Computed values

Task: estimate the PBEsol ΔSCF on r2SCAN+rVV10 geometries result for an N atom (in C4H13N2OSn; bonded to 2 C and Sn, and to Hf of the surface) of the adsorbed product of the step O-Sn(NMe2)3* + H2O → O-Sn(NMe2)2(OH)* + HNMe2 (earlier: Sn(NMe2)4 binds at O-H and loses NMe2 as HNMe2) on hydroxylated monoclinic HfO2(-111), with 2.3 terminal OH and 2.3 bridging OH per nm² (coverage 0.76 per nm²) (remark: not checked against measurements; the product may have lower forms).
Answer: nitrogen 1s binding energy minus that of nitrogen bonded to 2 carbon atoms and one tin atom in gaseous Sn(NMe2)4 0.06 eV

Q: What does r2SCAN ΔSCF on r2SCAN+rVV10 geometries give for an N atom (in C9H24N3O3Zr; bonded to 2 C and Zr; one of 3 alike) of the adsorbed product of the step O-Zr(NEtMe)3* + O3 → O-Zr(NEtMe)2(NMeCHMe-OOOH)* (earlier: Zr(NEtMe)4 binds at O-H and loses NEtMe as HNEtMe) on (101)-oriented α-cristobalite SiO2 with a single-silanol surface concentration of 4.9 × 10¹⁴ cm⁻² (coverage 0.61 × 10¹⁴ cm⁻²) (remark: not checked against measurements; the product may have lower forms)?
A: The N 1s CLS vs. N bonded to 2 C and Zr in gaseous tetrakis(ethylmethylamido)zirconium(IV) is 0.16 eV, the initial-state part of the N 1s shift (relative to N bonded to 2 C and Zr in gaseous Zr(NEtMe)4) is 0.68 eV and the final-state (screening) part of the N 1s shift (relative to N bonded to 2 C and Zr in gaseous Zr(NEtMe)4) is -0.52 eV.

Task: estimate the PBEsol ΔSCF on r2SCAN+rVV10 geometries result for an N atom (in C9H24HfN3; bonded to 2 C and Hf; one of 2 alike) of the adsorbed product of the step O-H* + Hf(NEtMe)4 → O-Hf(NEtMe)3* + HNEtMe on (-111) face of monoclinic-phase ZrO2 hydroxylated to 2.3 terminal and 2.3 bridging OH nm⁻² with 2.3 coadsorbed H2O nm⁻² (coverage 0.75 × 10¹⁴ cm⁻²) (remark: not checked against measurements; the product may have lower forms).
Answer: N 1s core-level shift relative to N bonded to 2 C and one Hf in gas-phase Hf(NEtMe)4 -0.75 eV

Task: estimate the HSE06 ΔSCF on r2SCAN+rVV10 geometries result for an N atom (in C6H18N3Si; bonded to 2 C and Si; one of 3 alike) of the adsorbed product of the step N-H* + SiH(NMe2)3 → N-Si(NMe2)3* + H2 on β-Si3N4(0001) slab terminated by 6.0 NH2 and 6.0 NH per square nanometer of surface (coverage 0.67 × 10¹⁴ cm⁻²) (remark: not checked against measurements; the product may have lower forms).
Answer: N 1s binding energy shift with respect to N bound to 2 C and one Si in gaseous tris(dimethylamino)silane -1.22 eV